Calculated properties

[r2SCAN meta-GGA] tellurium(VI) oxide (space group No. 52): ΔE_hull = 42 meV per atom, crystal binding energy relative to isolated atoms = 3.59 eV atom⁻¹, density = 5.63 g/cm3, ΔEf with SOC = -0.872 eV atom⁻¹ [expt.: TeO3 (R-3c): formation enthalpy = -348 kJ/mol, or -0.902 eV/atom (298 K); TeO3 (α): density = 5.07 g/cm³]
[r2SCAN meta-GGA] CuAlSiSe4 (space group I-4): piezoelectric stress coefficient e33 maximized over crystal orientation = 0.09 C/m², longitudinal piezoelectric d constant maximised over direction = 1.4 pC/N, maximum shear piezoelectric charge constant = 4.4 pC/N, magnitude of dh = 0.0 pC/N, longitudinal g_max = 18.2 mV m/N, (k_t²)_max = 0.1 %
[r2SCAN+rVV10] Bi2Sb2Te3Se3 (space group No. 160): one-dimensional r.m.s. amplitude of vibration of bismuth atoms at 298 K = 0.116 Å, one-dimensional r.m.s. amplitude of vibration of antimony atoms at 298 K = 0.124 Å, one-dimensional r.m.s. amplitude of vibration of tellurium atoms at 298 K = 0.112 Å, one-dimensional r.m.s. amplitude of vibration of selenium atoms at 298 K = 0.108 Å
[r2SCAN+rVV10] NaPb2AcSe4 (space group I4/mmm) (remark: without LO-TO splitting): maximum zone-center phonon frequency (no LO-TO splitting) = 155 cm-1